Simulation summary

We ran AM05 on O2 Si1 (P6222) (remark: doubtful: it includes the strain energy of another functional's geometry) and found that its energy relative to the P43212 phase is -0.36 meV per atom.